formula, case, theory, remark, result
MnP-type NiSi(010) carrying a lone Si adsorbate in every surface cell, surface cell area 114 Å², LAK + Boltzmann transport, the same calculation in r2SCAN missed its lab check on pure metals, "diffuse scattering fraction 1 - p (0 for specular scattering) 0.831; thickness-normalized surface resistivity contribution, Δρ·t per surface, thick film, current-direction average 18.07 μΩ cm nm; resistivity increase due to surface scattering times film thickness, per surface, for thick films carrying current along [100] 14.48 μΩ cm nm; resistivity increase due to surface scattering times film thickness, per surface, for thick films carrying current along [001] 21.66 μΩ cm nm; diffuse-scattering cross-section of a single defect 49.1 Å²; ρt (defective) − ρt (clean), scaled to an areal defect density of 1 nm⁻² 10.68 μΩ cm nm"
gas-phase negative ion formation via e⁻ + SiCl2BrI → SiCl2Br⁻ + I, -, ωB97M-V//ωB97X-D3(BJ), not checked against measurements, thermodynamic threshold energy at 0 K -0.07 eV
amorphous In-Ga-Zn-O (In:Ga:Zn = 1:4:1), "O atom (of a hydroxyl; neighbours Ga at 1.94 Å (which has 4 O), Zn at 2.04 Å (4 O); H at 0.970 Å; 0.97 Å from the defect) at interstitial H (charge +1; as a hydroxyl; nearest metals Ga at 2.5 Å, Zn at 2.5 Å, In at 3.0 Å, Ga at 3.4 Å and In at 3.4 Å)", LAK on r2SCAN geometries, such values missed their lab check; a learned potential made the glass, oxygen-17 quadrupolar coupling C_Q -6.14 MHz; electric-field-gradient (EFG) asymmetry η 0.52
amorphous In-Ga-Zn-O (In:Ga:Zn = 3:2:1), "O atom (bonded to 2 In and 2 Ga; 2.57 Å from the defect) at interstitial H (charge -1; as H on metal; nearest metals In at 1.7 Å, In at 2.0 Å, Ga at 2.6 Å, Ga at 2.7 Å and Ga at 3.5 Å)", r2SCAN, such values missed their lab check; a learned potential made the glass; usually not the lowest form at this charge, oxygen-17 quadrupolar coupling C_Q -2.95 MHz; electric-field-gradient (EFG) asymmetry η 0.75